Computed values

Q: What does PBEsol give for the (0001) face of rhombohedral sodium calcium tantalum nitride (NaCaTa<sub>2</sub>N<sub>4</sub>) (R-3m)?
A: The vacuum work function is 2.6 eV.

Task: estimate the r2SCAN result for the (10-11) face of hexagonal hafnium gallium germanide (Hf<sub>5</sub>GaGe<sub>3</sub>) (P6<sub>3</sub>/mcm).
Answer: vacuum work function 3.9 eV

Task: estimate the r2SCAN result for a (105)-oriented orthorhombic La<sub>3</sub>GeSe<sub>2</sub> surface (Immm).
Answer: vacuum work function 2.7 eV

Task: estimate the r2SCAN+rVV10 result for the (310) surface of Ag5Bi4Se4S5 (I4/mmm).
Answer: vacuum work function 4.5 eV

Task: estimate the r2SCAN result for the (01-12) face of rhombohedral Mg<sub>2</sub>Ni<sub>3</sub>Ga intermetallic (R-3m) (treated as non-magnetic).
Answer: vacuum work function 4.1 eV

Q: What does r2SCAN give for the (210) face of tetragonal yttrium scandium cadmium nitride (YSc<sub>2</sub>CdN) (P4/mmm)?
A: The vacuum work function is 3.0 eV.

Task: estimate the r2SCAN result for the (100) face of tetragonal Ti<sub>3</sub>NbTc<sub>4</sub> intermetallic (I4/mmm).
Answer: vacuum work function 4.5 eV

Task: estimate the r2SCAN result for the (211) face of cubic tantalum gallium nitride (Ta<sub>3</sub>Ga<sub>2</sub>N) (P4<sub>1</sub>32).
Answer: vacuum work function 3.8 eV

Q: What does r2SCAN give for the (001) face of monoclinic actinium rhodium silicide (AcRhSi<sub>3</sub>) (C2/m)?
A: The vacuum work function is 2.6 eV.

Task: estimate the r2SCAN result for the (111) surface of TaZnGaAl (Pmmm).
Answer: vacuum work function 4.6 eV

Task: estimate the r2SCAN result for the (101) surface of BaNi2P4 (Fddd) (no spin).
Answer: vacuum work function 3.8 eV

Task: estimate the r2SCAN result for the (102) face of tetragonal Ti<sub>2</sub>TcBe intermetallic (P4/mmm).
Answer: vacuum work function 4.5 eV

Task: estimate the r2SCAN result for the (010) surface of CaNiGa2 (Cmcm) (no spin).
Answer: vacuum work function 2.4 eV

Q: What does r2SCAN give for the (001) face of orthorhombic cesium rhodium oxide (CsRh<sub>3</sub>O<sub>6</sub>) (Cmcm)?
A: The vacuum work function is 2.6 eV.

Task: estimate the LDA result for a (110)-oriented cubic NiP<sub>2</sub> surface (treated as non-magnetic).
Answer: vacuum work function 5.1 eV

Q: What does r2SCAN give for the (012) face of orthorhombic NiPt<sub>2</sub> intermetallic (Pnma)?
A: The vacuum work function is 5.2 eV.

Task: estimate the r2SCAN result for the (001) face of orthorhombic barium copper silicide (BaCu<sub>2</sub>Si) (Pmmn).
Answer: vacuum work function 2.0 eV

Task: estimate the r2SCAN+rVV10 result for a (112)-oriented orthorhombic Er<sub>2</sub>RhSi<sub>2</sub>B surface (Fddd).
Answer: vacuum work function 4.1 eV

Q: What does r2SCAN give for a (130)-oriented orthorhombic Nb<sub>2</sub>Fe<sub>2</sub>GeSi surface (Pmc2<sub>1</sub>)?
A: The vacuum work function is 4.4 eV.

Q: What does r2SCAN give for the (001) face of monoclinic zirconium nickel silicide (Zr<sub>3</sub>NiSi<sub>3</sub>) (C2/m) (treated as non-magnetic)?
A: The vacuum work function is 3.8 eV.

Task: estimate the r2SCAN result for the (001) face of orthorhombic cobalt germanide (Co<sub>7</sub>Ge<sub>2</sub>) (Cmcm).
Answer: vacuum work function 4.7 eV

Task: estimate the r2SCAN result for the (112) face of tetragonal nickel aluminum silicide (Ni<sub>5</sub>AlSi) (P4/mmm).
Answer: vacuum work function 4.9 eV

Task: estimate the r2SCAN result for the (001) surface of PtBe (P4/mmm).
Answer: vacuum work function 4.4 eV

Task: estimate the r2SCAN+rVV10 result for the (101) face of orthorhombic PaCo intermetallic (Cmcm) (treated as non-magnetic).
Answer: vacuum work function 3.5 eV

Q: What does r2SCAN give for the (01-12) face of rhombohedral Ba<sub>2</sub>Cu<sub>3</sub>Ag<sub>14</sub> intermetallic (R-3m)?
A: The vacuum work function is 3.7 eV.

Task: estimate the r2SCAN result for a (001)-oriented orthorhombic ordered Fe<sub>2</sub>Ga<sub>0.5</sub>Al<sub>2.5</sub> surface (Pmmm).
Answer: vacuum work function 4.3 eV

Q: What does r2SCAN give for the (10-10) surface of Cu3Sn (P63/mmc)?
A: The vacuum work function is 4.5 eV.

Task: estimate the r2SCAN result for a (210)-oriented orthorhombic Pd<sub>6</sub>SiAs surface (Pmc2<sub>1</sub>).
Answer: vacuum work function 4.7 eV

Q: What does r2SCAN+rVV10 give for the (201) face of cubic Hf<sub>6</sub>AgHg intermetallic (Pm-3)?
A: The vacuum work function is 4.0 eV.

Q: What does LDA give for the (130) face of orthorhombic tantalum beryllium silicide (Ta<sub>3</sub>Be<sub>2</sub>Si) (Cmcm)?
A: The vacuum work function is 4.8 eV.

Q: What does r2SCAN give for the (11-20) face of hexagonal niobium arsenide (NbAs) (P-6m2)?
A: The vacuum work function is 4.4 eV.

Task: estimate the r2SCAN result for the (621) face of tetragonal Nb<sub>3</sub>Ru intermetallic (P4/mmm).
Answer: vacuum work function 3.8 eV